Li5CuO4 (1 0 0) surface (space group C2/m), 8.9-Å-thick slab / PBEsol / conduction band minimum below the vacuum level 4.73 eV
AgBi2Se3Cl (space group P21/m), (010) surface, 4.1 Å film / LDA / conduction band minimum below the vacuum level 4.29 eV
Te2As2Se, neutral Te_Se in a sheet, supercell size: 60 atoms / PBEsol / conduction band minimum below the vacuum level 4.10 eV
Ag3AsS4 (space group Pmn21), (100) surface, 3.9 Å film / r2SCAN+D3(BJ)-ATM / conduction band minimum below the vacuum level 3.90 eV
CaAuSb (10-10) surface (space group P6_3mc), 8.1-Å-thick slab / r2SCAN / conduction band minimum below the vacuum level 3.78 eV
Cd2Hg2SSe3 (11-20) surface (space group P3m1), 4.3-Å-thick slab / LDA / conduction band minimum below the vacuum level 4.01 eV
AgNiO2 (0 0 1) surface (space group C2/c), 5.0-Å-thick slab / LDA / conduction band minimum below the vacuum level 5.31 eV
Rb2KRhF6 (1 1 0) surface (space group Fm-3m), 9.4-Å-thick slab / PBEsol / conduction band minimum below the vacuum level 2.78 eV
HfZr2S6 (space group R-3), atomically thin sheet, 1L / optB88-vdW / conduction band minimum below the vacuum level 5.47 eV
B2PSb (11-20) surface (space group R3m), 6.9-Å-thick slab / TM / conduction band minimum below the vacuum level 4.71 eV
Ba2SeH2 (10-11) surface (space group P-3m1), 17.3-Å-thick slab / LDA / conduction band minimum below the vacuum level 1.25 eV
CdF2 (1 1 0) surface (space group P4_2/mnm), 18.1-Å-thick slab / HSE06 / conduction band minimum below the vacuum level 4.89 eV [experiment: CdF2 (fluorite, Fm-3m): electron affinity 4 eV (single crystal, photoemission yield)]
chalcopyrite CuBSe2 (1 1 0) surface, 9.3-Å-thick slab / TASK / conduction band minimum below the vacuum level 3.42 eV
TiSn4S8Se2 (space group C2/m), sheet, 1 layer / LDA / conduction band minimum below the vacuum level 6.10 eV
AuTlS2 (space group P4/mbm), (100) surface, 14.8 Å film / r2SCAN+SOC / conduction band minimum below the vacuum level 5.02 eV
Ga2BP3 (11-20) surface (space group P3m1), 7.3-Å-thick slab / WC / conduction band minimum below the vacuum level 4.47 eV
TlSbO4 (0 1 0) surface (space group Cmmm), 10.8-Å-thick slab / r2SCAN / conduction band minimum below the vacuum level 6.95 eV
tetragonal AgInSe2 (1 1 0) surface, 8.6-Å-thick slab / PBEsol / conduction band minimum below the vacuum level 4.55 eV
ZnIn4P4S (11-20) surface (space group R3m), 6.2-Å-thick slab / WC / conduction band minimum below the vacuum level 4.52 eV
CuGeO3 (space group C2/m), atomically thin sheet, 1L / LDA (remark: not the ground state) / conduction band minimum below the vacuum level 6.15 eV
In3GaSe4 (space group Pm), atomically thin sheet, 1L / rev-vdW-DF2 (remark: doubtful) / conduction band minimum below the vacuum level 4.72 eV
InGa2P3 (1 0 0) surface (space group C2/m), 11.9-Å-thick slab / MS-B86bl / conduction band minimum below the vacuum level 3.91 eV
ScSCl (space group Pmmn), atomically thin sheet, 1L / r2SCAN+D3(BJ) / conduction band minimum below the vacuum level 4.56 eV
Zn3S2Se (1 1 0) surface (space group Cmc2_1), 7.6-Å-thick slab / r2SCAN / conduction band minimum below the vacuum level 3.30 eV